First-principles data

r²SCAN predicts that the potassium terbium sulfide KTbS<sub>2</sub> [R-3m] has a mass density of 4.17 g cm⁻³ and an energy relative to competing phases of -207 meV atom⁻¹.

r²SCAN predicts that Ti<sub>2</sub>CBi<sub>2</sub> [R-3m] has a mass density of 8.50 g cm⁻³, an energy relative to competing phases of 2 meV atom⁻¹, a cohesive energy E<sub>c</sub> of 4.85 eV atom⁻¹ and a DOS(E<sub>F</sub>) of 0.48 per eV per atom.